Computed values

crystal; space group; theory; ΔHf [eV atom⁻¹]
As2Pd3Sr; C2/m; r²SCAN; -0.78
MoPdTi2; P4/mmm; r²SCAN; -0.43